{"compound": "isolated neutral I–W atom pair", "system": "lowest electronic state obtained, classical binary collision, repulsive part of the potential only, energy in the centre-of-mass frame", "method": "scalar-relativistic CCSD(T)", "remark": "not checked against measurements", "transport cross-section σ_tr at E = 100 eV [Å²]": 5.87, "transport cross-section σ_tr at E = 300 eV [Å²]": 3.77, "transport cross-section σ_tr at E = 1000 eV [Å²]": 2.14}
{"compound": "isolated neutral Kr–Te atom pair", "system": "lowest electronic state obtained, classical binary collision, repulsive part of the potential only, energy in the centre-of-mass frame", "method": "scalar-relativistic r²SCAN", "remark": "not checked against measurements", "transport cross-section σ_tr at E = 100 eV [Å²]": 5.46, "transport cross-section σ_tr at E = 300 eV [Å²]": 3.34, "transport cross-section σ_tr at E = 1000 eV [Å²]": 1.83, "transport cross-section σ_tr at E = 3000 eV [Å²]": 0.954}